Simulation summary

PBE run on TaPO (P2_1/c) finished: calculated band gap E_g = 0.00 eV
PBE run on dhcp Pd (P63/mmc), +3% biaxial strain in the (0001) plane, other dimensions held finished: electronic density of states near the Fermi level (within about 0.2 eV) = 2.411 states/eV per atom, ⟨v_F⟩ = 2.022 10⁵ m/s, E_strained − E_unstrained = 29.46 meV/atom, average in-plane normal stress (+ tensile, − compressive) = 9.196 GPa
PBEsol+D3(BJ) run on CuSe (P6_3mc) finished: electronic density of states near the Fermi level (within about 0.2 eV) = 0.718 states/eV per atom, ⟨v_F⟩ = 4.959 10⁵ m/s
PBE run on YSc4GaN6 (C2) (remark: without LO-TO splitting) finished: maximum zone-center phonon frequency (no LO-TO splitting) = 623 cm^-1